{"formula": "Ru(0001)-(2×2)-O (0.25 ML, hcp sites) after adsorption of 4.0 F/nm²", "case": "simulation cell with a 1.01 nm² cross-section parallel to the surface", "xc": "r2SCAN+rVV10", "remark": "from a provisional projection", "average ICOHP of the F-Ru bonds for added F coordinated to 1 Ru [eV]": -3.88, "mean F-Ru bond order (ICOBI) for added F bonded to 1 Ru": 0.44}